{"formula": "CaAgGaSe2S", "sg": "P1", "xc": "DFT-HSE06", "density [g/cm^3]": 4.569, "average nearest-neighbor distance [Å]": 2.463, "lattice parameter a [Å]": 6.672, "lattice constant b [Å]": 7.429, "lattice constant c [Å]": 7.794, "average distance from the Ca site to its 4 nearest neighbors [Å]": 2.838}
{"formula": "Hf2ZrS4Te2", "sg": "P3m1", "xc": "rVV10", "lowest zone-centre optic mode frequency (negative when imaginary) [cm⁻¹]": 18.21}
{"formula": "MoTiSe2Te2", "sg": "P2/m", "xc": "r2SCAN+rVV10", "remark": "without LO-TO splitting", "highest-frequency Γ mode without LO–TO splitting [cm⁻¹]": 302}
{"formula": "full-Heusler TiMn2Si", "xc": "r2SCAN+rVV10", "remark": "doubtful", "total magnetic moment per atom [Bohr magnetons per atom]": 0.5}